Simulation summary

[GGA-PBEsol] kesterite Cu2ZnGeTe4, point defect Ni_Zn, sublattice concentration 1/4 (remark: doubtful: the moment doesn't fit the electron count, so bands are partly filled on this k-mesh): total spin magnetic moment of the cell = 0.592 μ_B, largest local magnetic moment (spin contribution) = 0.191 μ_B
[rSCAN] trigonal silver fulminate (AgNCO) in R-3, Li substituting for Ag, 1 in 6 (remark: doubtful: it includes the strain energy of another functional's geometry): energy of substitution = -2.47 eV